First-principles data

PBEsol run on HfO2: monoclinic HfO2 with 2 Ta added, and 2 Hf and 1 O removed, in charge state +2, structure b60bf2 finished: energy relative to the initial configuration = -0.53 eV
PBEsol run on Si: the Si(001) surface with 2 As, 1 P and 1 H added, structure e6d1b4 finished: energy relative to the initial configuration = 0.53 eV
PBEsol run on 4H-SiC with the addition of 2 O and 1 H (structure 263493) finished: energy relative to the initial configuration = -1.06 eV
PBEsol run on Al2O3: α-Al2O3 with 1 Ga and 1 O added, and 1 Al removed, structure a3e594 finished: energy relative to the initial configuration = -0.07 eV
PBEsol run on defect formed in GaN by removing 2 N and inserting 1 C (charge state −1, geometry 284848) finished: energy relative to the initial configuration = -4.18 eV
PBEsol run on SiO2: α-quartz with 1 F and 2 H added, in charge state −1, structure 38e950 finished: energy relative to the initial configuration = -1.70 eV